Zr5In2Ge2 (Cmce) by DFT-r2SCAN -> ωp 2.40 eV, r.m.s. Fermi speed 2.95 ×10⁵ m/s, bulk resistivity × electron mean free path 27.3 ×10⁻¹⁶ Ω m², ħω_p,min 1.28 eV, maximum Drude plasma frequency 2.87 eV, resistivity × MFP along the best axis 19.7 ×10⁻¹⁶ Ω m²
Ba2MgAu3Al4 (P-4m2) by DFT-r2SCAN -> interband ε2 at 3 eV 8.9, interband ε2 at 5 eV 5.6
Li2AgBr3 (Imm2) by r2SCAN+rVV10 -> me* along a 0.40 m_e, effective mass of electrons along the crystallographic b axis 0.40 m_e, electron effective mass along c 0.41 m_e
TlAg2IF2 (P2_1/m) by DFT-r2SCAN -> zz component of the Tl electric-field-gradient tensor in its principal axis system -19.5 ×10²¹ V/m², Tl-site field-gradient asymmetry parameter 0.09, zz component of the I electric-field-gradient tensor in its principal axis system -24.0 ×10²¹ V/m², I-site field-gradient asymmetry parameter 0.22, abs(CQ) for I 399 MHz, highest ν_NQR(I) 119 MHz
Mg4Bi (I4/m) by DFT-r2SCAN -> interband ε2 at 3 eV 9.0, interband ε2 at 5 eV 2.0
Cs2PbThS4 (P2/m) by DFT-HSE06 -> theoretical min. direct gap 2.76 eV, theoretical Eg^SOC 2.38 eV, theoretical minimum direct band gap with spin-orbit coupling 2.74 eV
Rb2K2CdSb2 (R-3m) by r2SCAN+rVV10 shifted to the HSE06 gap -> theoretical absorption onset energy minus bandgap 0.58 eV, direct optical absorption onset E_onset at 10 μm⁻¹ 2.36 eV, ideal solar cell efficiency η (thickness L = 0.5 μm, direct absorption) 17.4 %
KLiPuBr6 (P-31c) by r2SCAN+U -> shortest Li–Br distance 2.76 angstrom, shortest Pu–Br distance 2.77 angstrom, shortest K–Br distance 3.29 angstrom
Ba2TiTaS6 (R-3m) by DFT-r2SCAN -> linear pressure coefficient of Eg -35.0 meV/GPa, theoretical change in band gap per unit volumetric strain 2.09 eV, theoretical volume deformation potential of the minimum direct band gap 1.38 eV, bulk modulus B 59.8 GPa
Li3Cr2PaTe6 (C2/m) by r2SCAN+rVV10 -> average partial charge on lithium by Bader partitioning 0.90 e, average partial charge on chromium by Bader partitioning 0.98 e, average partial charge on protactinium by Bader partitioning 1.89 e, average partial charge on tellurium by Bader partitioning -1.09 e
La3AgIn3Ge2 (P-62m) by DFT-r2SCAN -> G-modulus 31.6 GPa, E 81.8 GPa, Poisson ratio (ν) 0.29, ρ 7.31 g/cm³, bulk modulus B 65.2 GPa, universal elastic anisotropy index 0.86
C19H15NO2S (P-1) by r2SCAN+rVV10 -> average volume per atom 10 Å3/atom
Mg5Zr3 (P4/mmm) by DFT-r2SCAN -> absorption cross section per unit volume of a small sphere in water from 400 to 700 nm 11 μm²/μm³, absorption cross section per unit volume of a small sphere in water from 700 to 1350 nm 2.2 μm²/μm³
CsGd2CuTeS3 (Cmcm) by r2SCAN+rVV10 -> formation energy per atom -1.8 eV/atom
CaPd4AlSn2 (R-3m) by DFT-r2SCAN -> elastic constant C11 175 GPa, elastic constant C12 102 GPa, elastic constant C13 57.6 GPa, elastic constant C33 58.3 GPa, elastic constant C44 27.7 GPa, elastic constant C14 -3.6 GPa
BaLaPt2Sb2 (P-3m1) by r2SCAN+rVV10 -> bulk modulus B0 80 GPa